ordered In0.2Al0.8Sb (space group I-4, tetragonal) was studied in HSE06, where its computed E_gap equals 1.7 eV.

Within HSEsol, NiCoIr2 (space group I-4m2, tetragonal) is found to have a computed E_gap of 0.0 eV.

Within r2SCAN, the Al6Cu2CoRh(11-20) surface (space group P3m1, trigonal) (d_slab = 8.1 Å) is found to have a computed E_gap of 0.0 eV.

Within PBEsol, ordered Sc2Si1.5Ge0.5O7 (space group R-3m, rhombohedral) is found to have a computed E_gap of 3.6 eV.

Within HSE12s, a (110)-oriented film of NiSe (approximately 9 Å thick, with S on the outermost Se sites) is found to have a computed E_gap of 0.0 eV.

the Al2Fe3B2(110) surface (space group Cmmm, orthorhombic) (d_slab = 8.5 Å) was studied in HISS, where its computed E_gap equals 0.0 eV.

TaTi5In2 (space group I4/mmm) was studied in HSE06, where its computed E_gap equals 0.0 eV.

the Cr2Sr3O8(100) surface (space group C2, monoclinic) (d_slab = 4.3 Å) was studied in HSE06, where its computed E_gap equals 2.5 eV.

Within HSE06, Hf4P5 (space group I4/m, tetragonal) is found to have a computed E_gap of 0.0 eV.

Within WC, Pb5SnTe6 (space group C2/m) is found to have a computed E_gap of 0.6 eV.

Within WC, the (110) surface of Sc2RuCo (space group Fm-3m) (8.8 Å film) is found to have a computed E_gap of 0.0 eV.

Within HSE06, ordered Ag2HgSi0.5Ge0.5Se2Te2 (space group C2, monoclinic) is found to have a computed E_gap of 0.9 eV.